First-principles data

formula; symmetry; theory; remark; ΔGf(200 °C) in the harmonic approximation, relative to solid Ta and black P [eV atom⁻¹]; ΔGf(300 °C) in the harmonic approximation, relative to solid Ta and black P [eV atom⁻¹]; ΔGf(400 °C) in the harmonic approximation, relative to solid Ta and black P [eV atom⁻¹]
tantalum monophosphide (TaP); I4₁md, no. 109; RPBE//rev-vdW-DF2; not checked against measurements; -0.897; -0.888; -0.880